We ran DFT (r2SCAN) on the Ga-doped a-Ti0.50Si0.50/Si contact (sample 14, dopant on Si site 4 in plane 3, with 4 Si neighbors) and found that its change in volume relative to the undoped structure is 1.14 Å³, its remaining energy difference once the dopant is removed is 0.00019 eV and its absolute residual ΔV after dopant removal is 0.16 Å³.